[DD-PBE0 on HSE06 geometries] anatase TiO2 [I4_1/amd, #141], complex formed by the H interstitial and N on the O site, charge +1, spin 1/2, about Cs symmetry, nucleus: H with 1 N at 1.03 Å, part of the defect, 1.03 Å from the atom with the most spin (remark: this charge is never the stable one): isotropic hyperfine constant a of the ¹H nucleus = -48.2 MHz, ¹H anisotropic hyperfine constant b (A∥ = a + 2b) = 25.6 MHz, atomic spin population (Voronoi partitioning) = 0.052 electrons
[binary-encounter-Bethe (BEB) theory on Hartree-Fock orbitals with an ωB97M-V threshold] gaseous PH2Me, name: methylphosphine (remark: not checked against measurements): maximum total electron-impact ionization cross section = 7.38 Å², peak position of the electron-impact ionization cross section = 65 eV
[HSE06] an O vacancy near the interface of orthorhombic Hf0.5Zr0.5O2(100) on amorphous SiO2, 5.8 Å into the amorphous SiO2 from interface 2, at a site bonded to 2 Si (remark: one site in one model; this method missed its lab check): trap level Et(+2/0) referenced to EV of orthorhombic Hf0.5Zr0.5O2 = 1.05 eV, transition level below conduction band of orthorhombic Hf0.5Zr0.5O2 (+2/0) = 4.51 eV, (+2/0) charge transition level above the VBM of amorphous SiO2 = 1.64 eV, thermodynamic transition level (+2/0), energy below the conduction band minimum of amorphous SiO2 = 5.83 eV
[r2SCAN+rVV10//rev-vdW-DF2] gaseous Zr2(NMe2)8 in the saturated vapor over solid Zr2(NMe2)8, molecular crystal, space group C2/c, 2 formula units per primitive cell, hypothetical packing copied from the Hf analogue (remark: the same calculation in rev-vdW-DF2 missed its lab check on differences between like compounds; melting and decomposition are ignored; a very soft mode may overstate the entropy and pressure): mole fraction in the saturated vapor at a total pressure of 1 Torr = 7.4e-09
[r2SCAN ΔSCF on r2SCAN+rVV10 geometries] amorphous SiO2 surface at a coverage of 4.1 Si-CH3 groups per nm², F atom (in a molecule with no bond to the surface; bonded to C; one of 3 alike) of intact adsorbed CF3COOH, coverage 0.69 per nm² (remark: not checked against measurements; one small patch, and a learned potential made the glass): F 1s binding energy shift relative to F bonded to C in gas-phase CF3COOH = -1.15 eV, initial-state contribution to the fluorine 1s chemical shift from fluorine bonded to carbon in CF3COOH vapour = -0.27 eV, final-state contribution to the F 1s core-level shift relative to F bonded to C in gas-phase CF3COOH = -0.88 eV
[HISS] ZnGaInO4 [P2/m, #10], Zn-on-Ga antisite, with its cations ordered, net spin 1 μB at charge 0 and 0 μB at charge -1: generalized coordinate change ΔQ, charge states 0/-1 = 2.98 amu^½ Å, max. atomic displacement, 0/-1 = 0.15 Å
[HSE06-D3(BJ)//r2SCAN+rVV10] OH-covered Cu2O(100) (5.6 bridging OH per nm²), a model for native Cu oxide, reaction pyridine → C5H4N* + H* (by C-H scission), 1.43 nm² cell (remark: r2SCAN+rVV10 missed its lab check on barriers): activation barrier from the adsorbed state = 1.73 eV, TS energy relative to separated reactants = 0.94 eV
[PBEsol] La7Os4C9 [C2/m], r2SCAN structure, axes b < c < a: Fermi velocity averaged over the Fermi surface = 1.88 ×10⁵ m/s
[r2SCAN ΔSCF] 4H-SiC, Cu interstitial, 4H polytype, charge +1, atom: Si with 4 C at 1.85 to 1.99 Å and 1 Cu at 2.30 Å, 2.3 Å from the defect (remark: such values missed their lab check; the frozen core may make Si's shifts 10 to 20% too large): silicon 2p core-electron binding energy minus its value at the same site in the defect-free lattice = 0.69 eV, Si 2p binding energy minus its site-averaged value in the defect-free lattice = 0.67 eV, Si 2p initial-state CLS vs. the equivalent site in defect-free bulk = 0.75 eV, screening contribution to the Si 2p binding-energy shift with respect to the corresponding site in the pristine crystal = -0.06 eV
[RPBE on rescaled PBEsol geometries] Al [Fm-3m, #225], open step edge parallel to [11-2] between (111) terraces, unreconstructed, one layer high (remark: not checked against measurements; not resolved from the numerical error): step-step interaction coefficient A (energy per unit length A/w², terrace width w) = 21 meV Å
[r2SCAN-D4//PBE0-D3(BJ)] gas-phase reaction W(NMe2)5 → W(NMe2)4 + NMe2 (remark: not checked against measurements): reaction enthalpy for bond cleavage at 298 K = 198.1 kJ mol⁻¹
[r2SCAN with half a core hole] amorphous indium gallium zinc oxide with an atomic ratio of In:Ga:Zn = 1:3:2, O atom (neighbours Ga at 1.85 Å (which has 4 O), Ga at 1.88 Å (4 O), In at 2.12 Å (5 O); 3.12 Å from the defect) at an O vacancy (charge +2; the missing O was bonded to 1 In and 2 Ga; nearest metals Ga at 2.2 Å, In at 2.6 Å, Ga at 3.0 Å, Zn at 3.4 Å and In at 3.5 Å) (remark: such values missed their lab check; a learned potential made the glass; includes a lasting rearrangement of the glass): defect-induced shift of the same atom's O K-edge onset = 0.08 eV, defect-induced shift of the same atom's O K-edge absorption centroid = 0.12 eV